formula & space group & theory & result \\
\hline
La$_{8}$Cu$_{2}$Au & C2/m, no. 12 & r2SCAN meta-GGA & DOS(E$_{F}$) (with SOC) 0.78 per eV per atom \\
ZrGeMoO$_{6}$ & P4$_{2}$nm, no. 102 & r²SCAN+U shifted to the HSE06 gap & n$_{o}$(589 nm) 2.26; refractive index n$_{c}$ at 589 nm 2.22 \\
CuTe2Br & P21/c & r²SCAN+rVV10 shifted to the HSE06 gap & calculated absorption onset relative to the band gap 0.36 eV; direct absorption onset at α = 10 μm⁻¹ 1.80 eV; direct optical absorption coefficient α at λ = 589 nm 21 per μm; photovoltaic efficiency limit of a 0.5 μm film from direct optical transitions 22.1 % \\
MnInVF$_{6}$ & C2, no. 5 & r²SCAN+U & shear modulus μ 10.5 GPa; E-modulus 28.6 GPa; Poisson ratio (ν) 0.36; crystallographic density D$_{x}$ 3.66 g cm⁻³; bulk modulus −V(∂P/∂V) 29.2 GPa; universal anisotropy index A^U 1.3 \\